crystal	space group	case	functional	result
PtIn5	No. 11	-	BEEF-vdW	N(E) within ~0.4 eV of E_F 0.409 states/eV per atom
CoAsO4	No. 30	-	evGW0@PBEsol	calculated largest gap near E_F 1.827 eV; calculated energy gap between occupied and unoccupied states 1.827 eV
Nb5Ga3	-	(101) film, about 11 Å thick	HSE	N(E) within ~0.2 eV of E_F 0.620 states/eV per atom
Ti2PS2	No. 166	2D form, 2L	optB88-vdW	N(E) within ~0.2 eV of E_F 0.492 states/eV per atom
Ni2As	No. 225	-	PBEsol+DMFT	maximum dynamically screened moment of a d shell in the paramagnetic state 0.090 μ_B; largest instantaneous d-shell magnetic moment 1.002 μ_B; mass enhancement m*/m 1.399
A15 Ti3Ir	Pm-3n	Re substituting for Ti, 1 in 24	vdW-DF3-opt2	N(E) within ~0.4 eV of E_F 1.263 states/eV per atom
LaAg2Si2	I4/mmm	-	r²SCAN	N(E) within ~0.4 eV of E_F 0.256 states/eV per atom
Lu3AlO6	No. 148	neutral Lu interstitial, 40-atom supercell	GGA-PBEsol	cell spin magnetic moment 1 μ_B; largest on-site spin moment 0.109 μ_B
ordered KInI0.5Br2.5	No. 1	-	HSE	E_form -1.29 eV per atom
Ba2In3Bi2	No. 12	(100) face, 17.3 Å thin film	GGA-PBEsol	mean nearest-neighbour distance 3.203 Å; film thickness t from the outermost nuclear positions 15.06 Å; smallest interatomic separation 2.945 Å
SrCu4Ga4	No. 87	-	PET-OMat-S (machine-learned potential)	E_form -0.17 eV per atom
Y4CSeS	Imma	-	PET-OMAD-S (machine-learned potential)	bulk modulus B 69 GPa
Cs2RbMnO4	No. 44	(100) face, 12.5 Å thin film	r2SCAN+rVV10	E_vac − E_VBM 3.04 eV
CaNi2	P63/mmc	(10-10) surface, 8.6 Å film	SevenNet-0 (machine-learned potential)	surface energy 0.83 J/m2
MnGa12	No. 204	(001) face, 11.2 Å thin film	HSE	magnetic moment 0.25 μ_B/atom
ScAgTiS4	No. 74	-	r²SCAN	atomic volume 20.6 A^3/atom